{"compound": "Ba2CePtO6", "space_group": "Fm-3m", "method": "DFT-r2SCAN", "B0 [GPa]": 153}
{"compound": "Sm3Ga5SiO14", "space_group": "P3", "method": "DFT-r2SCAN", "B0 [GPa]": 119}
{"compound": "Sm₃TaO₇", "space_group": "C222₁, orthorhombic", "method": "DFT-r2SCAN", "B0 [GPa]": 145}
{"compound": "SrLaNi3CuP4", "space_group": "Pmm2", "method": "DFT-r2SCAN", "B0 [GPa]": 48}
{"compound": "CeTiO₄", "space_group": "P2₁/c, monoclinic", "method": "DFT-r2SCAN", "B0 [GPa]": 165}
{"compound": "LaTcSi₃", "space_group": "I4mm, tetragonal", "method": "DFT-r2SCAN", "B0 [GPa]": 105}
{"compound": "CsLuO₂", "space_group": "P6₃/mmc, hexagonal", "method": "DFT-r2SCAN", "B0 [GPa]": 92}
{"compound": "SrHgCd", "space_group": "P6₃/mmc, hexagonal", "method": "DFT-r2SCAN", "B0 [GPa]": 36}